crystal  case  functional  remark  out-of-plane distance between metal-ion layers 1 and 2, numbered from each free surface and averaged over the two [Å]  out-of-plane distance between metal-ion layers 2 and 3, numbered from each free surface and averaged over the two [Å]  out-of-plane distance between metal-ion layers 3 and 4, numbered from each free surface and averaged over the two [Å]
antipolar Pbca Hf0.5Zr0.5O2 (100) slab in vacuum (6 cation layers)  indexed on a 10.0 × 5.2 × 5.1 Å cell, Hf and Zr in alternate planes, with 2 HCl taken up on each face per 27 Å² cell  r2SCAN+rVV10  not checked against measurements  2.301  2.697  2.314